{"compound": "Cu2GeS3 (copper germanium sulfide)", "space_group": "Imm2", "system": "Si atom occupying a Ge lattice site (Si_Ge), 1/5 substitution", "method": "LDA", "N(E) within ~0.4 eV of E_F [states/eV per atom]": 0.128}
{"compound": "BeHg2Te3", "space_group": "P3m1", "system": "neutral Te vacancy (V_Te) (site 6 of 6), supercell size: 36 atoms, reference: pure elements", "method": "r2SCAN+rVV10", "remark": "doubtful: it includes the strain energy of another functional's geometry", "E_form [eV]": 1.01}
{"compound": "CsPbAs", "space_group": "R3m", "system": "(010) slab, 19.6 Å thick layer", "method": "HSE06", "computed E_g^dir [eV]": 0.967}
{"compound": "chalcopyrite cadmium silicon arsenide", "space_group": "I-42d", "method": "HSE06", "computed widest band gap in the vicinity of the Fermi level [eV]": 1.456, "computed HOMO-LUMO gap [eV]": 1.456, "measured": "band gap = 1.55 eV (chalcopyrite)"}
{"compound": "Au5Cu4", "system": "(001) film, about 7 Å thick, with Ag for the outermost Au", "method": "r²SCAN", "N(E) within ~0.2 eV of E_F [states/eV per atom]": 0.251}
{"compound": "SrZrP2O8", "space_group": "P-1", "method": "r²SCAN", "a-axis lattice constant [angstrom]": 5.143, "lattice constant b [angstrom]": 7.754, "lattice constant c [angstrom]": 7.910}
{"compound": "Sc6IrSb2", "space_group": "P31m", "system": "neutral Sb-on-Sc antisite defect (Sb_Sc) (11-fold site), cell size N_atoms = 27", "method": "rMS-RPBEl", "N(E) within ~0.4 eV of E_F [states/eV per atom]": 0.872}
{"compound": "ScNi7", "space_group": "P-6m2", "system": "neutral Ni vacancy (V_Ni) (site 1 of 3), 24-atom supercell, Sc-rich conditions", "method": "HSE06", "remark": "doubtful: it includes the strain energy of another functional's geometry", "E_form [eV]": 1.31}
{"compound": "IrAgCu6", "space_group": "P4/mmm", "system": "Cd atom occupying an Ag lattice site (Cd_Ag), 1/4 substitution", "method": "HSE06", "N(E) within ~0.4 eV of E_F [states/eV per atom]": 0.296}
{"compound": "Cs2TiF6", "space_group": "Fm-3m", "system": "(110) surface, 6.4 Å film", "method": "r2SCAN+D3(BJ)-ATM+SOC", "E_vac − E_VBM [eV]": 8.62}
{"compound": "ScPdAuAg", "space_group": "I-4m2", "system": "neutral Sc-on-Au antisite, 32-atom cell, from the pure elements", "method": "r²SCAN", "E_form [eV]": 0.76}
{"compound": "ZrNb5Mo10", "space_group": "I-42m", "system": "close pair", "method": "r2SCAN+D3(BJ)-ATM", "N(E) within ~0.4 eV of E_F [states/eV per atom]": 0.603, "pair binding energy (negative = bound) [eV]": 0.002}
{"compound": "Ba12Al2Zn", "space_group": "I4/m", "method": "r2SCAN+SOC", "N(E) within ~0.4 eV of E_F [states/eV per atom]": 1.034}
{"compound": "BeGaAlSe4", "space_group": "I-4", "system": "neutral Be vacancy, 56-atom cell", "method": "HSE06", "mean outward displacement of first-shell atoms from the defect site [angstrom]": -0.217, "maximum change in position of a host atom [angstrom]": 0.703}
{"compound": "Pd6AgBi", "space_group": "P4/mmm", "method": "LDA", "N(E) within ~0.4 eV of E_F [states/eV per atom]": 0.775}
{"compound": "n = 2 Ruddlesden–Popper Sr3Ti2O7", "system": "Sn atom occupying a Ti lattice site (Sn_Ti), 1/8 substitution", "method": "HSE06", "computed widest band gap in the vicinity of the Fermi level [eV]": 3.472, "computed HOMO-LUMO gap [eV]": 3.472, "measured": "undoped Sr3Ti2O7 (layered perovskite, I4/mmm): band gap = 3.2 eV"}
{"compound": "InCuGa2O4", "space_group": "C2/m", "system": "neutral Cu vacancy (V_Cu), supercell size: 32 atoms, reference: pure elements", "method": "TM", "remark": "doubtful: it includes the strain energy of another functional's geometry", "E_form [eV]": 0.33}
{"compound": "ScNi4Ga", "space_group": "F-43m", "system": "neutral Ga vacancy (V_Ga), cell size N_atoms = 24", "method": "HSE06", "N(E) within ~0.4 eV of E_F [states/eV per atom]": 0.517}
{"compound": "Si2Se", "system": "Bi atom occupying a Se lattice site (Bi_Se) in a sheet, 1/16 substitution", "method": "SevenNet-0+D3(BJ) (machine-learned potential)", "substitution energy [eV]": 1.09}
{"compound": "YScIr", "space_group": "P-62m", "system": "(10-10) slab, 6.1 Å thick layer", "method": "HSE06", "remark": "doubtful: it includes the strain energy of another functional's geometry", "specific surface energy [J/m²]": 1.26}
{"compound": "TaFe4Al3", "space_group": "P4/mmm", "system": "(110) slab, 4.1 Å thick layer", "method": "PBEsol", "remark": "doubtful", "near-E_F spin polarization [%]": -49.72}
{"compound": "Rb2PtTe2", "space_group": "Immm", "system": "(100) surface, 10.0 Å film", "method": "HSE06", "remark": "doubtful: it includes the strain energy of another functional's geometry", "specific surface energy [J/m²]": 0.69}
{"compound": "Ga2SeTe2", "space_group": "Cc", "method": "r²SCAN", "a-axis lattice constant [angstrom]": 12.45, "lattice constant b [angstrom]": 7.106, "lattice constant c [angstrom]": 7.971}
{"compound": "RbHg2InTe4", "space_group": "I222", "method": "r²SCAN", "heat of formation [eV per atom]": -0.54}
{"compound": "ZrMoSi4C6", "space_group": "Pmm2", "method": "OFR2", "N(E) within ~0.4 eV of E_F [states/eV per atom]": 0.193}
{"compound": "RbSrCl3", "space_group": "Pnma", "system": "(100) slab, 7.9 Å thick layer", "method": "r²SCAN", "EA [eV]": 1.74}
{"compound": "Sc4Au2AgGa", "space_group": "R-3m", "system": "neutral Ga-on-Ag antisite defect (Ga_Ag), supercell size: 32 atoms, reference: pure elements", "method": "TM", "remark": "doubtful: it includes the strain energy of another functional's geometry", "E_form [eV]": -0.79}
{"compound": "BaZnAl2", "space_group": "R-3m", "system": "(11-20) slab, 8.6 Å thick layer", "method": "r²SCAN", "N(E) within ~0.2 eV of E_F [states/eV per atom]": 0.568}
{"compound": "Ni5GeAs2", "space_group": "Immm", "system": "(001) surface, 11.2 Å film", "method": "HSE06", "N(E) within ~0.2 eV of E_F [states/eV per atom]": 0.359}
{"compound": "W6PCl17", "space_group": "Imm2", "method": "HSE06+D3(BJ)", "remark": "doubtful: a missing or small moment may come from starting with too little spin, or none", "computed widest band gap in the vicinity of the Fermi level [eV]": 0.484, "computed HOMO-LUMO gap [eV]": 0.360}
{"compound": "Pt2NiAl4", "space_group": "R-3m", "method": "HSE06", "computed energy gap [eV]": 0.00}
{"compound": "YSc4AlN6", "space_group": "Pm", "system": "Hf atom occupying a Sc lattice site (Hf_Sc) (site 4 of 4), 1/16 substitution", "method": "MACE-MPA-0 (machine-learned potential)", "substitution energy [eV]": -0.71}